crystal	case	theory	remark	result
α-cristobalite SiO2(101) with a single-silanol density of 4.9 × 10^14 cm⁻²	etch step (*O)2SiF2 + HF(g) + HF(g) → (*O)SiF3 + *OH + HF(g) (HF breaking the Si-O back bond, with a second HF as the proton's relay; once the site has reacted with 1 HF), in-plane supercell area: 1.63 nm2	HSE06-D3(BJ)//r2SCAN+rVV10	r2SCAN+rVV10 missed its lab check on barriers; a higher saddle may lie on the way	reaction barrier with respect to the adsorbed reactant 1.56 eV; ETS − E_separated reactants 0.28 eV; transition-state energy relative to the adsorbed products 1.01 eV
otherwise H-covered Si(110)	reaction NH3(g) → NH2* + H* (dissociative adsorption) at two top atoms that surface each other across a trough (bare Si and bare Si), 1.25 nm² cell	r2SCAN+rVV10	this method missed its lab check on barriers	activation energy with respect to the adsorbed reactant 0.18 eV; ETS − E(separated reactants) -1.43 eV; energy barrier of the reverse step 1.05 eV